Simulation summary

## crocoite (lead chromate)
DFT-r2SCAN results
density ρ: 6.09 g/cm³
signed distance to the hull of all other phases (positive above): -92 meV/atom
E_coh: 4.71 eV atom⁻¹
expt.: density = 6 g/cm³ (crocoite, monoclinic, given as specific gravity), cohesive energy = 2519.2 kJ/mol, or 4.3516 eV per atom (standard enthalpy of atomisation at 298 K)

## Cu₂CsF₆ (I4₁/amd, tetragonal)
DFT-r2SCAN results
magnetization M: 0.00 μ_B/atom